Simulation summary

formula & symmetry & functional & result \\
\hline
orthorhombic ordered LaTe$_{2}$Se$_{0.5}$S$_{0.5}$ & Amm2 & r²SCAN+rVV10 & rms atomic displacement of lanthanum per Cartesian direction at 0 K 0.037 Å; rms atomic displacement of tellurium per Cartesian direction at 0 K 0.039 Å; rms atomic displacement of selenium per Cartesian direction at 0 K 0.042 Å; rms atomic displacement of sulfur per Cartesian direction at 0 K 0.055 Å \\
orthorhombic Sr$_{2}$GaAlSe$_{5}$ & Cmc2$_{1}$ & r²SCAN+rVV10 & centroid of the Sr-projected phonon DOS 111 cm-1; centroid of the Ga-projected phonon DOS 181 cm-1; centroid of the Al-projected phonon DOS 243 cm-1; centroid of the Se-projected phonon DOS 137 cm-1 \\